Calculated properties

Within BEEF-vdW, ordered In0.8Al0.2P0.8As0.2 (Imm2, no. 44) is found to have a harmonic average of the effective mass of holes over crystal directions of 0.167 m_0.
Within DFT-LDA, Sn2Pb3SeTe4 (R3m, no. 160) (remark: doubtful) is found to have a harmonic average of the effective mass of holes over crystal directions of 0.096 m_0.
Within DFT (r2SCAN), YCoH6 (R-3m, no. 166) is found to have a harmonic average of the effective mass of holes over crystal directions of 0.412 m_0.
Lu3GaC2F4 (Cm, no. 8) was studied in optB88-vdW (remark: doubtful), where its harmonic average of the effective mass of holes over crystal directions equals 0.830 m_0.